CB electrons in B2 RhGa was studied in HSE06 + spin-orbit coupling, where its Seebeck coefficient at 300 K (doping 1e+18 per cm³) equals -3 μV/K, its Seebeck coefficient at 300 K (doping 1e+19 per cm³) equals -3 μV/K, its Seebeck coefficient at 300 K (doping 1e+20 per cm³) equals -3 μV/K and its Seebeck coefficient at 300 K (doping 1e+21 per cm³) equals -3 μV/K.